Calculated properties

At the HSE06 level, a molybdenum-on-gallium substitution in β-gallia in C2/m (charge 0, spin 3/2, on the Ga site with 6 O at a mean 2.00 Å, about Cs symmetry, nucleus: Ga with 6 O at 1.93 to 2.08 Å, 3.09 Å from the atom with the most spin, mean of 2 alike) (remark: the isotropic part lacks core polarization) shows a gallium-69 hyperfine parameter along the principal axis of weakest coupling of 47.3 MHz, a middle principal value of A(⁶⁹Ga) by magnitude of 47.5 MHz and a ⁶⁹Ga principal hyperfine coupling constant (largest in magnitude) of 50.0 MHz.
At the HSE06 level, a beryllium-on-gallium substitution complexed with a gallium vacancy in hexagonal gallium(III) nitride (charge -2, spin 1, about C1 symmetry, nucleus: Ga with 4 N at 1.92 to 1.95 Å, 3.94 Å from the atom with the most spin) (remark: the isotropic part lacks core polarization) shows a gallium-69 hyperfine parameter along the principal axis of weakest coupling of -45.9 MHz, a middle principal value of A(⁶⁹Ga) by magnitude of -50.1 MHz and a ⁶⁹Ga principal hyperfine coupling constant (largest in magnitude) of -51.7 MHz.